tin substituting for gallium near the interface of amorphous HfO2 on amorphous InGaZnO4, depth in a-InGaZnO4 = 1.1 Å, relative to interface 1 / HISS (remark: one site in one model; shallow levels aren't counted; a lower state of another sort isn't counted) / stable charge state across the a-InGaZnO4 band gap: 1 e